First-principles data

Formula & System & Theory & Remark & Result \\
\hline
α-cristobalite SiO2(101) with 4.9 single silanols per nm² & reaction O-BBr2* + H2O → O-BBr(OH)* + HBr (co-reactant's ligand exchange; following O-H* + BBr3 → O-BBr2* + HBr; the grafted B is bonded to one O of the surface), 1.63 nm² cell & HSE06-D3(BJ)//r²SCAN+rVV10 with a CCSD(T) cluster correction & r2SCAN+rVV10 missed its lab check on barriers & Ea (from the adsorbed state) 0.63 eV; barrier height measured from the separated reactants -0.44 eV; reverse energy barrier from the product state before desorption 0.47 eV; overall Ea (max. rise from any state to a later state, incl. desorption) 0.63 eV \\
InP (110) surface, otherwise clean & reaction H2(g) + Cl* → H* + HCl(g) (exchange with a surface group; the molecule's H atom bonds to the surface group's Cl atom, and the rest of the molecule stays on the surface) at a surface In atom, a neighbouring P bears H, 1.47 nm² cell & HSE06-D3(BJ)//r²SCAN+rVV10 & not checked against measurements; the products lie above the transition state; the saddle covers only part of the step & activation barrier relative to the start of the reaction pathway 0.55 eV; ETS − E(separated reactants) 0.41 eV; effective energy barrier including the desorption step (largest climb from any state to any later state) 1.38 eV \\
4H-SiC(112̄0) with all other surface sites terminated by H & reaction AlCl3(g) → AlCl2* + Cl* (dissociative adsorption; AlCl2 goes to the C atom and Cl to the Si atom) at two bonded surface atoms (bare Si and bare C), 1.07 nm² cell & rev-vdW-DF2//r²SCAN+rVV10 & r2SCAN+rVV10 missed its lab check on barriers; a higher saddle may lie on the way; the saddle covers only a later part of the step & forward barrier relative to the initial state of the path -0.01 eV; barrier height measured from the separated reactants -2.77 eV \\
β-Si₃N₄(0001) with mixed NH₂ (6.0 per nm²) and NH (6.0 per nm²) termination & reaction N-H* + ZrCl4 → N-ZrCl3* + HCl (first ligand exchange), 1.50 nm² cell & ωB97M-V//r²SCAN+rVV10 with a CCSD(T) cluster correction & r2SCAN+rVV10 missed its lab check on barriers; a higher saddle may lie on the way; other bonds change too & ΔE‡ (largest minimum-to-saddle-point energy rise) 0.95 eV \\
H-covered Si(001)-2×1 with unrebonded SB steps & reaction Si3H8(g) + H* → SiH3* + Si2H6(g) (exchange with a surface group; the molecule's Si atom gives one of its own H atoms to the leaving group, and takes the surface's) at a surface Si atom at a step's edge, 4.73 nm² cell & ωB97M-V//r²SCAN+rVV10 with a CCSD(T) cluster correction & not checked against measurements & ΔE‡ (largest minimum-to-saddle-point energy rise) 1.81 eV; barrier of the reverse reaction, largest rise from a local minimum to a saddle point 1.81 eV \\
clean InSb(110) & reaction Al(CH3)3(g) → Al(CH3)2* + CH3* (dissociative adsorption; Al(CH3)2 goes to the Sb atom and CH3 to the In atom) at two bonded surface atoms (bare In and bare Sb), 1.80 nm² cell & HSE06-D3(BJ)//r²SCAN+rVV10 & r2SCAN+rVV10 missed its lab check on barriers & activation barrier from the adsorbed state 0.38 eV; ETS − E(separated reactants) -0.56 eV; activation energy of the reverse reaction 0.47 eV; ΔE‡_overall, largest rise from any state to a subsequent one 0.38 eV \\
Ge(100)-(2×1), with one OH and one H on each dimer, and every OH on the same side of the row & reaction O-H* + Ta(NMe2)5 → O-Ta(NMe2)4* + HNMe2 (first ligand exchange), 1.28 nm² cell & rev-vdW-DF2//r²SCAN+rVV10 & r2SCAN+rVV10 missed its lab check on barriers & activation barrier from the adsorbed state 0.09 eV; ETS − E(separated reactants) -0.69 eV; energy barrier of the reverse surface reaction, from adsorbed products 1.30 eV; effective energy barrier including the desorption step (largest climb from any state to any later state) 0.85 eV \\
hydroxylated α-Al₂O₃(0001) surface bearing 15.3 bridging OH per nm² & reaction O-AlMeCl* + O → O-AlCl(CH2)* + OH (hydrogen abstraction by a radical; following O-H* + AlMe2Cl → O-AlMeCl* + CH4; the grafted Al is bonded to one O and two OH of the surface), 1.37 nm² cell & rev-vdW-DF2//r²SCAN+rVV10 & not checked against measurements & Ea (from the adsorbed state) 0.23 eV; barrier height measured from the separated reactants -0.52 eV; reverse energy barrier from the product state before desorption 0.69 eV; overall Ea (max. rise from any state to a later state, incl. desorption) 0.89 eV \\
clean InAs(111)B-(2×2) surface & reaction PH2C(CH3)3(g) → PHC(CH3)3* + H* (dissociative adsorption) at two atoms of one trimer (bare As and bare As), 1.92 nm² cell & r²SCAN+rVV10 & this method missed its lab check on barriers; a lower path may exist & activation barrier from the adsorbed state 1.39 eV; ETS − E(separated reactants) 0.96 eV; activation energy of the reverse reaction 1.26 eV; ΔE‡_overall, largest rise from any state to a subsequent one 1.39 eV \\
H-terminated diamond(111) with a single H on every uppermost C atom & etch step (*C)2CH2 → the surface without it + CH2(g) (CH2 leaving; once the site has reacted with 1 H2), 0.88 nm² cell & HSE06-D3(BJ)//r²SCAN+rVV10 & r2SCAN+rVV10 missed its lab check on barriers; a spin crossing wasn't calculated; the path was followed in a higher electronic state & energy barrier 4.46 eV; backward activation energy Ea,b (adsorbed products as reference) 0.42 eV; overall Ea (max. rise from any state to a later one, incl. desorption) 4.46 eV \\
hydroxylated wurtzite ZnO(0001) (5.6 bridging OH nm⁻²) & reaction O-In(NMe2)2* + H2O → O-In(NMe2)(OH)* + HNMe2 (co-reactant's ligand exchange; following O-H* + In(NMe2)3 → O-In(NMe2)2* + HNMe2; the grafted In is bonded to one O and one OH of the surface), 1.08 nm² cell & r²SCAN+rVV10 & this method missed its lab check on barriers; a barrierless path may exist; the polar slab has an unscreened field; the reference surface relaxed to a lower form & activation energy from an intermediate 0.11 eV; ETS − E(separated reactants) -1.14 eV; reverse barrier from an intermediate 0.27 eV; effective energy barrier including the desorption step (largest climb from any state to any later state) 1.44 eV \\
amorphous Al3O3N & reaction Al-O + NH3 → Al-NH2 + H-O of one molecule with one Al-O bond, at one 1.98 Å bond picked as typical, with the attacked Al bonded to 3 O and 2 N, and the leaving O to 3 Al at angles of 88° and 123° to the bond & r²SCAN on r²SCAN+rVV10 geometries & barely checked against measurements; a learned potential made the glass; other bonds change too; probably about 0.2 eV too low, to judge by coupled cluster on molecules; the search is unsure in glasses with a metal; next to no barrier is left with zero-point energy & barrier to reaction from the molecule's energetically most favourable state beside the bond 0.06 eV \\
hydroxylated β-Ga₂O₃(010) with 5.8 terminal and 5.8 bridging OH/nm² & reaction O-H* + O-GaCl2* → (O)2GaCl* + HCl (later ligand exchange; following O-H* + GaCl3 → O-GaCl2* + HCl; the grafted Ga is bonded to one O and two OH of the surface), 1.37 nm² cell & ωB97M-V//r²SCAN+rVV10 & r2SCAN+rVV10 missed its lab check on barriers; a lower path may exist; the saddle may be that of another motion & activation barrier 1.47 eV; energy barrier of the reverse surface reaction, from adsorbed products 0.04 eV; effective energy barrier including the desorption step (largest climb from any state to any later state) 1.76 eV \\
bare (001) face of tetragonal-phase SrTiO₃, terminated by a TiO₂ plane & etch step *TiCl + HCl(g) → *TiCl-Cl + H (on 1 O) (HCl splitting its H-Cl bond; once the site has reacted with 1 HCl), 1.21 nm² cell & RPBE//r²SCAN+rVV10 & not checked against measurements; a higher saddle may lie on the way; the saddle covers only a later part of the step; the saddle may be that of another motion & intrinsic activation energy (relative to the adsorbed reactant) 0.28 eV; ETS − E_separated reactants -0.04 eV \\
hydrogenated amorphous silicon, with 10% H (modelled as H12Si108) & reaction Si-Si + HBr → Si-Br + H-Si of one molecule with one Si-Si bond, at the bond with the lowest transition state found & PBE0-D3(BJ) on r²SCAN+rVV10 geometries & barely checked against measurements; a learned potential made the glass; probably about 0.2 eV too low, to judge by coupled cluster on molecules; the molecule may have easier ways to react; the attacked bond doesn't fully break & barrier to reaction from the molecule's energetically most favourable state beside the bond 0.41 eV \\
fluorinated anatase TiO2(101), with 5.2 terminal F and 5.2 bridging F per nm² & etch step *TiF + *O + HF(g) + H2O(g) → *TiF-F + *O-H + H2O(g), where F is shared with Ti (HF splitting its H-F bond over TiF and O, with H2O as the proton's relay), at a site with one Ti that starts bonded to O at 1.86, O at 1.93, O at 1.93, O at 1.96, O at 2.00 and F at 1.98 Å, 1.16 nm² cell & rev-vdW-DF2//r²SCAN+rVV10 & not checked against measurements; a barrierless path may exist; a higher saddle may lie on the way; the saddle covers only a later part of the step & Ea from the start of the path 0.66 eV; energy of the transition state with respect to the infinitely separated reactants -0.10 eV; overall Ea (max. rise from any state to a later one, incl. desorption) 1.36 eV \\